First-principles data

Q: What does r2SCAN give for BaPd₂Zn (space group R-3m, rhombohedral)?
A: The states at the Fermi level per eV per atom of its element (Ba 5d) is 0.50, the states at the Fermi level per eV per atom of its element (Pd 4d) is 0.14 and the states at the Fermi level per eV per atom of its element (Zn 3d) is 0.010.

Task: estimate the HSE06 result for CuSnF₆ (space group P-1, triclinic).
Answer: computed least direct gap 4.66 eV and computed band gap with spin-orbit coupling 4.65 eV

Q: What does r2SCAN give for NiPd2Cu3 (space group P4/mmm)?
A: The field gradient Vzz (Ni) is -7.95 ×10²¹ V/m², the field gradient's asymmetry (Ni) is 0.00, the quadrupole coupling size (Ni) is 31.1 MHz, the highest NQR line (Ni) is 15.6 MHz, the field gradient Vzz (Pd) is 0.85 ×10²¹ V/m² and the field gradient's asymmetry (Pd) is 0.00.

Q: What does HSE06 give for K2DyHoSe4 (space group P2/m) (remark: 4f levels left out)?
A: The computed band gap is 2.71 eV.

Q: What does r2SCAN+rVV10 give for CsRb₂Hg₂Br₇ (space group I4/mmm, tetragonal)?
A: The computed band gap is 0.31 eV.

Q: What does r2SCAN give for ThB₁₂H₁₂ (space group Cc, monoclinic)?
A: The mean Bader charge (Th) is 1.81 e, the mean Bader charge (B) is 0.48 e and the mean Bader charge (H) is -0.63 e.

Task: estimate the r2SCAN result for La₄Os₆O₁₉ (space group I23, cubic).
Answer: wavelength (dip in reflectance) 650 nm and reflectance (dip in reflectance) 16 %

Task: estimate the r2SCAN result for CaMgPt₂Ga₂ (space group P-3m1, trigonal).
Answer: resistivity times mean free path along worst axis 20.6 ×10⁻¹⁶ Ω m²